First-principles data

crystal & method & result \\
\hline
film of Ca(100) on Y$_{2}$SiO$_{5}$(11$\bar{1}$) & r2SCAN+rVV10 & shortest nearest-neighbor distance across the interface 2.16 angstrom; interface dipole potential 1.32 eV \\
film of PtCoO$_{2}$(01$\bar{1}$2) on ThOTe(001) & r2SCAN+rVV10 & shortest nearest-neighbor distance across the interface 2.71 angstrom; interface dipole potential 0.287 eV \\
film of Au(111) on Ti$_{2}$O$_{3}$(0001) & r2SCAN+rVV10 & shortest nearest-neighbor distance across the interface 2.79 angstrom \\
P-6m2 MoP(0001) on Fm-3m SnF3(111), fit 3 & r2SCAN+rVV10 & shortest nearest-neighbor distance across the interface 2.04 angstrom; interface dipole potential -0.639 eV \\
Cmcm ScSi(111) on P-3m1 CaCd2As2(10-11) & r2SCAN+rVV10 & shortest nearest-neighbor distance across the interface 2.59 angstrom; interface dipole potential 0.621 eV \\
film of Ag(100) on PbS(100) & r2SCAN+rVV10 & shortest nearest-neighbor distance across the interface 2.69 angstrom; interface dipole potential 0.528 eV \\
P6222 NbGe2(0001) on Fddd Ag2SO4(001) & r2SCAN+rVV10 & shortest nearest-neighbor distance across the interface 2.17 angstrom; interface dipole potential -0.721 eV \\
Fd-3m Si(111) on I-42d AgGaSe2(110) & r2SCAN+rVV10 & shortest nearest-neighbor distance across the interface 2.31 angstrom \\
film of MgB$_{2}$(10$\bar{1}$0) on tetragonal ZrO$_{2}$(101) & r2SCAN+rVV10 & shortest nearest-neighbor distance across the interface 1.47 angstrom; interface dipole potential 1.04 eV \\
film of ScPt$_{3}$(111) on CaF$_{2}$(111), fit 3 & r2SCAN+rVV10 & shortest nearest-neighbor distance across the interface 2.04 angstrom; interface dipole potential 1.30 eV \\
film of LaBi(100) on AlF$_{3}$(10$\bar{1}$4) & r2SCAN+rVV10 & shortest nearest-neighbor distance across the interface 2.39 angstrom; interface dipole potential -1.80 eV \\
film of β-W(100) on Ca$_{2}$V$_{2}$O$_{7}$(101) & r2SCAN+rVV10 & shortest nearest-neighbor distance across the interface 1.92 angstrom; interface dipole potential 1.53 eV \\
film of Mg(0001) on Na$_{2}$Se(111) & r2SCAN+rVV10 & shortest nearest-neighbor distance across the interface 2.71 angstrom; interface dipole potential 1.26 eV \\
Fm-3m YH2(111) on P42/nmc HfO2(101) & r2SCAN+rVV10 & shortest nearest-neighbor distance across the interface 2.09 angstrom; interface dipole potential -0.543 eV \\
film of HoMg(110) on Ba$_{2}$ZnO$_{3}$(001) & r2SCAN+rVV10 & shortest nearest-neighbor distance across the interface 2.12 angstrom; interface dipole potential 2.77 eV \\
film of VH$_{2}$(111) on Ca$_{2}$Al$_{2}$O$_{5}$(010) & r2SCAN+rVV10 & shortest nearest-neighbor distance across the interface 1.92 angstrom; interface dipole potential 0.726 eV \\